tetragonal Sb3 Sc2 Y1 (No. 139) by PET-OMAD-S (machine-learned potential) → formation energy -1.04 eV atom⁻¹
triclinic As1 In1 Na1 (No. 2) by PET-OMAD-S (machine-learned potential) → formation energy -0.33 eV atom⁻¹
rhombohedral Cs2 Lu1 Sc1 Se4 (No. 166) by vdW-DF-cx (remark: doubtful: it includes the strain energy of another functional's geometry) → formation energy -1.83 eV atom⁻¹
MgIr2Si2 (Pmmn) by rev-vdW-DF2 (remark: doubtful: it includes the strain energy of another functional's geometry) → formation energy -0.41 eV atom⁻¹
tetragonal Cu8 V1 (No. 139) by r2SCAN → formation energy 0.09 eV atom⁻¹
triclinic Cl10 H6 Si4 Sn4 (No. 2) by rVV10 → formation energy -0.57 eV atom⁻¹
tetragonal Cu1 Ga1 Te4 Zn2 (No. 121) by LDA (remark: doubtful: it includes the strain energy of another functional's geometry) → formation energy -0.31 eV atom⁻¹
monoclinic Cd5 S2 Se2 Te1 (No. 12) by PET-OMAD-S (machine-learned potential) → formation energy -0.44 eV atom⁻¹